1. Cd3Be3S5Se (#156): DFT (PBEsol) electron effective mass 0.23 electron masses
2. WTeMoO9 (P3m1), +4.5% shear strain between [0001] and [1-100]: DFT (PBE) (remark: doubtful) electron effective mass 0.83 electron masses
3. KBiHf2O6 (P4/mmm): mBJ electron effective mass 0.61 electron masses
4. CaFe2TiO6 (#146): DFT (PBEsol) (remark: doubtful) electron effective mass 4.77 electron masses
5. Hf5SiN8 (#82): DFT (PBEsol) electron effective mass 2.15 electron masses
6. Sn2GeSiO8 (#82), +0.8% biaxial strain in the (110) plane: revTPSS electron effective mass 0.20 electron masses
7. Li7TaO6 (#146): r2SCAN meta-GGA (remark: doubtful) electron effective mass 2.67 electron masses
8. SrCaO2 (#166), +1.2% uniaxial strain along [0001]: DFT (PBE) electron effective mass 0.55 electron masses